Computed values

Q: What does r2SCAN+rVV10 give for Y6SiTe5 (C2/m)?
A: The colour CIELAB (L*) is 57, the colour CIELAB (a*) is -3, the colour CIELAB (b*) is -1 and the colour CIELAB (C*) is 3.

Task: estimate the r2SCAN result for cubic Ba2 Cu1 Ni1 Zn6 (Fm-3m, No. 225).
Answer: colour CIELAB (L*) 81, colour CIELAB (a*) -5, colour CIELAB (b*) 0.00 and colour CIELAB (C*) 5

Q: What does r2SCAN give for tetragonal Fe1 Si1 Sm1 (P4/nmm, No. 129)?
A: The colour CIELAB (L*) is 72, the colour CIELAB (a*) is 4, the colour CIELAB (b*) is 2 and the colour CIELAB (C*) is 4.

Task: estimate the r2SCAN result for Mo3NiRh4 (I4/mmm).
Answer: colour CIELAB (L*) 86, colour CIELAB (a*) 0.00, colour CIELAB (b*) -1 and colour CIELAB (C*) 1

Task: estimate the r2SCAN result for monoclinic Ir1 La3 Pt2 (C2/m, No. 12).
Answer: colour CIELAB (L*) 66, colour CIELAB (a*) 0.00, colour CIELAB (b*) -5 and colour CIELAB (C*) 5

Q: What does r2SCAN give for tetragonal PdO<sub>2</sub> (palladium(IV) oxide) (P4<sub>2</sub>/mnm, No. 136)?
A: The colour CIELAB (L*) is 64, the colour CIELAB (a*) is -7, the colour CIELAB (b*) is -7 and the colour CIELAB (C*) is 10.

Q: What does r2SCAN give for tetragonal Al2 Cu1 La1 Ni1 (P4/nmm, No. 129)?
A: The colour CIELAB (L*) is 78, the colour CIELAB (a*) is 4, the colour CIELAB (b*) is 2 and the colour CIELAB (C*) is 4.

Task: estimate the r2SCAN result for hexagonal B6 Sc2 Zr1 (P6/mmm, No. 191).
Answer: colour CIELAB (L*) 70, colour CIELAB (a*) -5, colour CIELAB (b*) -5 and colour CIELAB (C*) 7

Q: What does r2SCAN give for monoclinic Ag4 La3 Zn2 (C2/m, No. 12)?
A: The colour CIELAB (L*) is 85, the colour CIELAB (a*) is 3, the colour CIELAB (b*) is 11 and the colour CIELAB (C*) is 11.

Q: What does r2SCAN give for orthorhombic Cu4 Nb3 Si4 (Immm, No. 71)?
A: The colour CIELAB (L*) is 76, the colour CIELAB (a*) is 0.00, the colour CIELAB (b*) is 0.00 and the colour CIELAB (C*) is 1.

Task: estimate the r2SCAN result for tetragonal Nb1 Ti2 Zn1 (P4/mmm, No. 123).
Answer: colour CIELAB (L*) 79, colour CIELAB (a*) -3, colour CIELAB (b*) -1 and colour CIELAB (C*) 3

Task: estimate the r2SCAN result for hexagonal Ag1 Al3 Ca3 Si2 (P-62m, No. 189).
Answer: colour CIELAB (L*) 81, colour CIELAB (a*) -2, colour CIELAB (b*) 4 and colour CIELAB (C*) 4